Computed values

| formula | symmetry | system | method | calculated direct gap E_g,dir [eV] |
|---|---|---|---|---|
| Au2HfCl2Br4 | C2/m | - | HSE06 | 2.780 |
| GeS2 | Fdd2 | +3% shear strain between [001] and [010] | HSE06 | 3.712 |